DFT results

We ran r2SCAN + spin-orbit coupling on RbMg2In2Cl7 in No. 12 and found that its valence spin splitting is 0.00 meV, its valence spin splitting coefficient α is 0.00 eV Å, its conduction spin splitting is 0.00 meV and its conduction spin splitting coefficient α is 0.00 eV Å.